First-principles data

CaMg₃Ta₂N₆ [C2/m] by r2SCAN → bulk modulus −V(∂P/∂V) 113 GPa
Na₃Tb₂DyS₆ [C2/m] by HSE06 (remark: 4f levels left out) → calculated lowest direct bandgap 3.55 eV
ScRhIrZn [F-43m] by r2SCAN → N(E_F) 0.45 per eV per atom
RbK3Cu2As2 [Pm] by r2SCAN+rVV10 → E(VB) − E(VB−1) 0.25 eV
Ba₆RhPdAg₂ [P2₁/c] by r2SCAN → shortest Ba–Rh distance 3.04 Å, shortest Ba–Pd distance 3.15 Å, shortest Ba–Ag distance 3.42 Å
Ba₃RhIn [C2/m] by r2SCAN → V/N 39 Å³/atom
SrLa2Br8 [C2/m] by HSE06 → calculated band gap 4.3 eV
Pb₂As₃O₆Cl [Pnma] by r2SCAN shifted to the HSE06 gap + spin-orbit coupling → refractive index n_a at 589 nm 2.15, refractive index along the b axis at 589 nm 2.17, refractive index for 589 nm light polarised parallel to the c-axis 2.15